According to r²SCAN, SrP8N14 (Cmcm) has an electron density of states mass of 1.2 m_e, an effective density of conduction states at 300 K of 3.2e+19 per cm³, a distance to the next conduction band of 0.09 eV, a hole mass of 3.2 m_e, a hole density of states mass of 2.9 m_e and an effective density of valence states at 300 K of 1.3e+20 per cm³.
At the r²SCAN+rVV10 level, NpCl3F (C2/m) shows an other spins edge below the valence band top of 0.97 eV and an other spins edge above the conduction band bottom of 0.86 eV.